one Ag atom on suspended graphene with a H-saturated double vacancy, each of its 4 edge atoms bearing one H, at the transition state for passing through
functional: r2SCAN+rVV10
remark: the spin state depends on the k-mesh
Hirshfeld moment of Ag: 0.05 μB
net spin moment: 1 μB

one Ag atom on a perfect, vacancy-free 1T-HfS2 ML sheet (freestanding), where it lands
functional: r2SCAN+rVV10
remark: the spin state depends on the k-mesh
Hirshfeld moment of Ag: 0.00 μB
net spin moment: 1 μB